Calculated properties

harmonic transition-state theory on rev-vdW-DF2 run on CH₂* + O* → CH* + OH* step on the (100) surface of Ir (remark: this method missed its lab check on barriers; a lower minimum lies just before the saddle) finished: common logarithm of the rate constant of the forward reaction in s⁻¹ per site, at 200 °C and unit coverages = 8.3, common logarithm of the rate constant of the forward reaction in s⁻¹ per site, at 300 °C and unit coverages = 9.1, common logarithm of the rate constant of the forward reaction in s⁻¹ per site, at 400 °C and unit coverages = 9.6
harmonic transition-state theory on rev-vdW-DF2 run on reaction Ru(acac)2(CO)2* → Ru(acac)2(CO)* + CO* on Al-terminated RuAl(100) precovered with 2.5 CH3 per nm², 1.61 nm² cell, acac: acetylacetonate (remark: this method missed its lab check on clean surfaces' barriers; may be too fast, as any rise to the separated fragments isn't counted) finished: 200 °C forward rate constant, log10(k/s⁻¹) = 3.8, 300 °C forward rate constant, log10(k/s⁻¹) = 5.4, 400 °C forward rate constant, log10(k/s⁻¹) = 6.5
harmonic transition-state theory on RPBE//rev-vdW-DF2 run on splitting of adsorbed SiH₂Br₂ into adsorbed SiHBr₂ and one hydrogen adatom on the silicon-terminated (210) face of HfSi (axis lengths b < c < a) (remark: it probably has a faster way to split) finished: 200 °C forward rate constant, log10(k/s⁻¹) = 10.2, 300 °C forward rate constant, log10(k/s⁻¹) = 10.7, 400 °C forward rate constant, log10(k/s⁻¹) = 11.0, log₁₀(k_−1/s⁻¹), reverse step, per site with θ = 1 for each reacting adsorbate, T = 300 °C = 9.1, log10 γ at 300 °C, γ = reaction probability per gas-surface collision = 0.0
harmonic transition-state theory on r2SCAN+rVV10//rev-vdW-DF2 run on the reaction MoOF4* → MoF4* + O* on Mo(110) precovered with 10.7 Si per nm², 1.12 nm² cell (remark: the same calculation in rev-vdW-DF2 missed its lab check on clean surfaces' barriers; the path may rise further; only an estimate, as no saddle converged; may be too fast, as any rise to the separated fragments isn't counted; further bonds break past the saddle) finished: 200 °C forward rate constant, log10(k/s⁻¹) = 8.9, 300 °C forward rate constant, log10(k/s⁻¹) = 9.4, 400 °C forward rate constant, log10(k/s⁻¹) = 9.8, log10 γ at 300 °C, γ = reaction probability per gas-surface collision = 0.0
harmonic transition-state theory on optB88-vdW//rev-vdW-DF2 run on reaction Mo((CH3)3CN)2(N(CH3)2)2* → Mo((CH3)3CN)2(N(CH3)2)* + N(CH3)2* on Si-terminated tetragonal MoSi2(112) precovered with 4.8 H per nm², supercell area of 1.65 nm² (remark: the same calculation in rev-vdW-DF2 missed its lab check on clean surfaces' barriers; may be too fast, as any rise to the separated fragments isn't counted) finished: 200 °C forward rate constant, log10(k/s⁻¹) = 10.4, 300 °C forward rate constant, log10(k/s⁻¹) = 10.9, 400 °C forward rate constant, log10(k/s⁻¹) = 11.3, log10 of the unblocked reaction probability per gas-surface encounter at 300 °C (no blocking by the layer) = 0.0
harmonic transition-state theory on rev-vdW-DF2 run on reaction Al(hfac)Cl* → Al(hfac)* + Cl* on Al/Cu-terminated θ-CuAl2(101), hfac: hexafluoroacetylacetonate (remark: this method missed its lab check on barriers) finished: 200 °C forward rate constant, log10(k/s⁻¹) = 6.9, 300 °C forward rate constant, log10(k/s⁻¹) = 8.0, 400 °C forward rate constant, log10(k/s⁻¹) = 8.7, log₁₀(k_−1/s⁻¹), reverse step, per site with θ = 1 for each reacting adsorbate, T = 300 °C = 10.9
harmonic transition-state theory on rev-vdW-DF2 run on hydrogen transfer to the surface (SiH₃Cl* → SiH₂Cl* + H*) on tetragonal WSi₂(112) with Si termination and an initial Si adatom density of 14.5 nm⁻², supercell area of 1.24 nm² (remark: this method missed its lab check on clean surfaces' barriers; the surface itself rearranges; the layer rearranges into a lower form than its reference; an adsorbed state may be short-lived; the search may have missed a lower arrangement of the layer) finished: 200 °C forward rate constant, log10(k/s⁻¹) = 8.3, 300 °C forward rate constant, log10(k/s⁻¹) = 8.8, 400 °C forward rate constant, log10(k/s⁻¹) = 9.2
harmonic transition-state theory on optB88-vdW//rev-vdW-DF2 run on Si₃H₈(ads) → SiH₃SiH₂(ads) + SiH₃(ads) on the Si-terminated (10-12) surface of TaSi₂ at a N(CH₃)₂ precoverage of 3.9 nm⁻², supercell area of 1.53 nm² (remark: the same calculation in rev-vdW-DF2 missed its lab check on clean surfaces' barriers; an adsorbed state may be short-lived; it may split as it lands; the surface itself rearranges; the layer rearranges into a higher form than its reference, and a lower one may exist; only an estimate, as no saddle converged) finished: 200 °C forward rate constant, log10(k/s⁻¹) = -5.2, 300 °C forward rate constant, log10(k/s⁻¹) = -2.7, 400 °C forward rate constant, log10(k/s⁻¹) = -0.8
harmonic transition-state theory on optB88-vdW//rev-vdW-DF2 run on reaction Hf(NH2)CpCl* → Hf(NH2)Cl* + (Cp)* on Hf/N-terminated HfN(100) (remark: the same calculation in rev-vdW-DF2 missed its lab check on barriers; a much lower path may exist) finished: 200 °C forward rate constant, log10(k/s⁻¹) = 0.0, 300 °C forward rate constant, log10(k/s⁻¹) = 2.3, 400 °C forward rate constant, log10(k/s⁻¹) = 3.9, log₁₀(k_−1/s⁻¹), reverse step, per site with θ = 1 for each reacting adsorbate, T = 300 °C = 4.0
harmonic transition-state theory on RPBE//rev-vdW-DF2 run on decomposition of CH₂CHCHC* into CHCHCHC* and H* over Ni/Si-terminated NiSi(010) (lattice constants ordered b < a < c) finished: 200 °C forward rate constant, log10(k/s⁻¹) = 4.5, 300 °C forward rate constant, log10(k/s⁻¹) = 6.1, 400 °C forward rate constant, log10(k/s⁻¹) = 7.1
harmonic transition-state theory on rev-vdW-DF2 run on dissociation of adsorbed cyclo[C(CH₃)(SiI₂)CHCHCHCH] into adsorbed methylcyclopentadienyl (MeCp) and adsorbed SiI₂ on the Sc/Si-terminated (010) surface of ScSi, with lattice axes c < a < b (remark: this method missed its lab check on barriers; a pose with a barely broken bond is lower; the path may rise further; only an estimate, as no saddle converged; a reactant or product has no intact minimum; further bonds break past the saddle) finished: 200 °C forward rate constant, log10(k/s⁻¹) = 8.4, 300 °C forward rate constant, log10(k/s⁻¹) = 8.9, 400 °C forward rate constant, log10(k/s⁻¹) = 9.3
harmonic transition-state theory on RPBE//rev-vdW-DF2 run on the reaction BH2OC(CF3)(CHC(CF3)(O))* → BHOC(CF3)(CHC(CF3)(O))* + H* on Rh(211) (remark: a lower, chelated state may have been missed) finished: 200 °C forward rate constant, log10(k/s⁻¹) = 13.0, 300 °C forward rate constant, log10(k/s⁻¹) = 13.1, 400 °C forward rate constant, log10(k/s⁻¹) = 13.1
harmonic transition-state theory on r2SCAN+rVV10//rev-vdW-DF2 run on reaction Ru(dmpd)2* + O* → Ru(dmpd)* + CH3C(CH2)CHC(CH2)(CH3)O* on Ru(10-15) precovered with 5.9 O per nm², 1.69 nm² cell, dmpd: 2,4-dimethylpentadienyl (remark: the same calculation in rev-vdW-DF2 missed its lab check on clean surfaces' barriers; the layer rearranges into a higher form than its reference, and a lower one may exist; the search may have missed a lower arrangement of the layer; DFT didn't follow the whole path; may be too fast, as any rise to the separated fragments isn't counted) finished: common logarithm of the rate constant of the forward reaction in s⁻¹ per site, at 200 °C and unit coverages = -3.1, common logarithm of the rate constant of the forward reaction in s⁻¹ per site, at 300 °C and unit coverages = 0.0, common logarithm of the rate constant of the forward reaction in s⁻¹ per site, at 400 °C and unit coverages = 2.2
harmonic transition-state theory on r2SCAN+rVV10//rev-vdW-DF2 run on reaction Si2Cl6* → 2 SiCl3* on Co/Si-terminated CoSi(100) precovered with 20.5 Co per nm², supercell area of 1.17 nm² (remark: the same calculation in rev-vdW-DF2 missed its lab check on clean surfaces' barriers; the energy of spin polarization is rev-vdW-DF2's; it may split as it lands; the path may rise further; only an estimate, as no saddle converged; the slab's lower magnetic state isn't used; may be too fast, as any rise to the separated fragments isn't counted; further bonds break past the saddle) finished: 200 °C forward rate constant, log10(k/s⁻¹) = 12.2, 300 °C forward rate constant, log10(k/s⁻¹) = 12.2, 400 °C forward rate constant, log10(k/s⁻¹) = 12.2
harmonic transition-state theory on RPBE//rev-vdW-DF2 run on elementary step SiH₃CH₃* → SiH₂CH₃* + H* on the Si-terminated (10-12) surface of NbSi₂ at a preadsorbed Si coverage of 13.7 nm⁻², supercell area of 1.53 nm² (remark: the layer has a lower arrangement that the search missed; the reactant is unbound in this method, so this means little) finished: 200 °C forward rate constant, log10(k/s⁻¹) = 3.0, 300 °C forward rate constant, log10(k/s⁻¹) = 4.4, 400 °C forward rate constant, log10(k/s⁻¹) = 5.5
harmonic transition-state theory on rev-vdW-DF2 run on decomposition of surface-bound SiHCl₃ to surface-bound SiCl₃ and H on Si-terminated IrSi(011) (b < a < c) bearing an Ir precoverage of 19.1 per nm², supercell area of 1.57 nm² (remark: this method missed its lab check on clean surfaces' barriers; the surface itself rearranges; it may split as it lands; may be too fast, as any rise to the separated fragments isn't counted; further bonds break past the saddle) finished: 200 °C forward rate constant, log10(k/s⁻¹) = 9.3, 300 °C forward rate constant, log10(k/s⁻¹) = 9.8, 400 °C forward rate constant, log10(k/s⁻¹) = 10.2
harmonic transition-state theory on rev-vdW-DF2 run on dissociation of Ni(CH₃NC(CH₃)NCH₂)* into Ni* and CH₃NC(CH₃)NCH₂* on Al-terminated NiAl(100) (remark: this method missed its lab check on barriers; the saddle has no imaginary mode on a rigid slab; an earlier saddle may be higher) finished: 200 °C forward rate constant, log10(k/s⁻¹) = 4.5, 300 °C forward rate constant, log10(k/s⁻¹) = 5.9, 400 °C forward rate constant, log10(k/s⁻¹) = 6.9, log₁₀(k_−1/s⁻¹), reverse step, per site with θ = 1 for each reacting adsorbate, T = 300 °C = 3.5
harmonic transition-state theory on r2SCAN+rVV10//rev-vdW-DF2 run on the reaction Zn(C2H5)* → Zn* + C2H5* on Pt(111) (remark: the same calculation in rev-vdW-DF2 missed its lab check on barriers; no saddle, as the path falls straight to the products) finished: 200 °C forward rate constant, log10(k/s⁻¹) = 10.8, 300 °C forward rate constant, log10(k/s⁻¹) = 10.9, 400 °C forward rate constant, log10(k/s⁻¹) = 10.9, log₁₀(k_−1/s⁻¹), reverse step, per site with θ = 1 for each reacting adsorbate, T = 300 °C = 8.3
harmonic transition-state theory on r2SCAN+rVV10//rev-vdW-DF2 run on the reaction Si3H8* → SiH3SiHSiH3* + H* on Ru/Si-terminated CsCl-type RuSi(110) precovered with 12.3 O per nm², 0.97 nm² cell (remark: the same calculation in rev-vdW-DF2 missed its lab check on clean surfaces' barriers; the surface itself rearranges; the layer rearranges into a lower form than its reference; an adsorbed state may be short-lived; it may split as it lands; the layer has a lower arrangement that the search missed; the barrier may be too high, as the path starts above the reactants' lowest state; counts from the reactant's rearranged layer; the top may be too high, as its layer is in a higher form than the reactant's; the search may have missed a lower arrangement of the layer; may include a further rebuilding of the surface; a lower path, on which other bonds change too, may exist) finished: 200 °C forward rate constant, log10(k/s⁻¹) = 4.5, 300 °C forward rate constant, log10(k/s⁻¹) = 5.8, 400 °C forward rate constant, log10(k/s⁻¹) = 6.7
harmonic transition-state theory on r2SCAN+rVV10//rev-vdW-DF2 run on splitting of surface-bound AlI₃ into surface-bound AlI₂ and I on the Al/Rh-terminated (110) face of RhAl already carrying 5.9 adsorbed chlorine atoms per square nanometer, supercell area of 1.01 nm² (remark: the same calculation in rev-vdW-DF2 missed its lab check on clean surfaces' barriers; an adsorbate has partly split; a ligand has nearly left the adsorbed molecule; the saddle has no imaginary mode on a rigid slab; may be too fast, as any rise to the separated fragments isn't counted) finished: 200 °C forward rate constant, log10(k/s⁻¹) = 6.6, 300 °C forward rate constant, log10(k/s⁻¹) = 7.6, 400 °C forward rate constant, log10(k/s⁻¹) = 8.3
harmonic transition-state theory on optB88-vdW//rev-vdW-DF2 run on Cl elimination from adsorbed SiClF to adsorbed SiF on Si-terminated ZrSi₂(021) (lattice axes c < a < b) (remark: the same calculation in rev-vdW-DF2 missed its lab check on barriers; the barrier may be too low, as DFT didn't follow the whole path; the saddle is mainly another motion than the bond's breaking) finished: 200 °C forward rate constant, log10(k/s⁻¹) = 9.1, 300 °C forward rate constant, log10(k/s⁻¹) = 9.7, 400 °C forward rate constant, log10(k/s⁻¹) = 10.0, log₁₀(k_−1/s⁻¹), reverse step, per site with θ = 1 for each reacting adsorbate, T = 300 °C = 4.1
harmonic transition-state theory on r2SCAN+rVV10//rev-vdW-DF2 run on NH₃* + Cl* → NH₂* + HCl* step on C54-structured TiSi₂(131) with Si/Ti termination, Miller indices referred to axes a < b < c (remark: the same calculation in rev-vdW-DF2 missed its lab check on barriers; freeing the products takes more than this barrier; a reactant or product has no intact minimum) finished: common logarithm of the rate constant of the forward reaction in s⁻¹ per site, at 200 °C and unit coverages = -11.7, common logarithm of the rate constant of the forward reaction in s⁻¹ per site, at 300 °C and unit coverages = -7.6, common logarithm of the rate constant of the forward reaction in s⁻¹ per site, at 400 °C and unit coverages = -4.7
harmonic transition-state theory on RPBE//rev-vdW-DF2 run on reaction CNH2* → NH2* + C* on Al-terminated D023-ZrAl3(110) finished: 200 °C forward rate constant, log10(k/s⁻¹) = 4.3, 300 °C forward rate constant, log10(k/s⁻¹) = 5.8, 400 °C forward rate constant, log10(k/s⁻¹) = 6.9, log₁₀(k_−1/s⁻¹), reverse step, per site with θ = 1 for each reacting adsorbate, T = 300 °C = -2.5